Computed values

Pb substituting for Sb (next to 2 Y and 4 Zr) in Y2ZrSb3 in I4/mmm (1 in 15) was studied in r²SCAN, where its substitution energy equals 0.90 eV. tungsten diarsenide in Cmc2₁ was studied in vdW-DF2, where its density of states within about 0.2 eV of the Fermi level equals 0.212 states/eV per atom. The (110) surface of WRu2Si in P4/mmm (8.1 Å film) was studied in GGA-PBEsol, where its surface energy equals 2.83 J/m2. A neutral Co vacancy (site 3 of 3) in Nb2WCo9 in R3m (36-atom cell, from the pure elements) was studied in r²SCAN, where its formation energy equals 1.79 eV. Within HSE03, sulfur-site bismuth (BiS) (next to 1 Sb) in a sheet of SbS₂ (1 of 20 replaced) (remark: doubtful: the cells may differ in a second way, such as a distortion that only some of them made, so their differences needn't come from the stated change) is found to have a calculated widest gap near the Fermi level of 1.186 eV. Within r²SCAN, potassium-site strontium (SrK) (6-fold site) in NaK₂BP₂ in C2/m (1 of 12 replaced) is found to have a net spin moment of the cell of 1 μB and a largest spin moment on one atom of 0.052 μB. ordered Ba₀.₂₅Sr₀.₇₅Ir in Pm was studied in optB88-vdW, where its density of states within about 0.4 eV of the Fermi level equals 0.546 states/eV per atom. Mo substituting for Ru in Ti4RuNi3 in P4/mmm (1 in 4) was studied in HSE, where its substitution energy equals 1.19 eV. The (010) surface of La2NiSn4 in Amm2 (4.5 Å film) was studied in GGA-PBEsol, where its surface energy equals 1.07 J/m2. A neutral silicon antisite on the iron site (SiFe) in Co₃FeSi₄ in R3 (supercell size: 32 atoms, reference: pure elements) was studied in MACE-MPA-0 (machine-learned potential), where its formation energy equals 2.96 eV. Platinum-site zinc (ZnPt) in fluorite-type Sn₂Pt (1 of 8 replaced) was studied in GGA-PBEsol (remark: doubtful), where its density of states within about 0.4 eV of the Fermi level equals 0.406 states/eV per atom. Neutral nitrogen in an interstitial position (Nᵢ) in ScGe₃ in Cmcm (supercell of 32 atoms) was studied in r²SCAN, where its largest shift of a host atom equals 0.135 Å. CoPd5 in Cmmm was studied in r²SCAN, where its calculated band gap equals 0.00 eV. Ag₄CuRh₄ in Imm2 was studied in GGA-PBEsol, where its volume equals 14.6 Å³/atom. Sn substituting for Cr (site 1 of 2) in TiCrN2 in P-3m1 (1 in 12) was studied in PBEsol+DMFT (remark: not the ground state), where its largest lasting moment of a d shell in the paramagnet equals 2.913 μB and its largest instantaneous moment of a d shell equals 3.137 μB. CdHgZn2S4 in P-42m was studied in DSH, where its calculated widest gap near the Fermi level equals 2.283 eV and its calculated gap between filled and empty levels equals 2.283 eV. A neutral missing rhodium atom (VRh) (next to 10 Pt and 2 Rh) in Pt₅Rh₃ in I4/mmm (supercell of 32 atoms) was studied in GGA-PBEsol, where its density of states within about 0.4 eV of the Fermi level equals 1.554 states/eV per atom. Within PBEsol+DMFT, a neutral missing calcium atom (VCa) in NiCaSb₂ in P4/nmm (supercell of 32 atoms) is found to have a largest lasting moment of a d shell in the paramagnet of 0.070 μB and a largest instantaneous moment of a d shell of 0.963 μB. Sn₃HgSbP in P2₁/m was studied in GGA-PBEsol, where its density of states within about 0.4 eV of the Fermi level equals 0.403 states/eV per atom. Cd substituting for Zn in ZnBr2 in I-42d (1 in 10) was studied in r²SCAN, where its lattice constant a equals 5.833 Å, its lattice constant c equals 10.78 Å, its mean distance from the doped site to its 4 nearest neighbours equals 2.621 Å and its change in volume per atom equals 1.520 %. Within r²SCAN, a neutral missing vanadium atom (Va(V)) (site 1 of 2) in V₂Nb₅TaC₄ in Pm (supercell size: 24 atoms, reference: pure elements) is found to have a formation energy of 4.50 eV. YZrBi in I4/mmm was studied in HSE, where its density of states within about 0.4 eV of the Fermi level equals 0.808 states/eV per atom. VRb₂Cl₄Br₂(101) surface in I4/mmm (thickness t = 11.5 Å) was studied in MACE-MPA-0 (machine-learned potential), where its surface energy equals 0.05 J/m2. Sc2SbAsO8 in P-1 was studied in GGA-PBEsol, where its mean electron effective mass equals 0.48 m_e.